Computed values

| compound | space group | case | method | calculated band gap [eV] | lab value |
|---|---|---|---|---|---|
| As2S3 | P-1, No. 2 | - | GLLB-SC | 3.2 | As2S3 (phase not stated): optical gap = 2.5 eV (single crystal, 298 K, approximate one-photon absorption edge) |
| Sc2HfZr3Zn6 | I4mm, No. 107 | (001) biaxial strain, ε∥ = +2%, ε⊥ = 0 | DFT (r2SCAN) | 0.0 | - |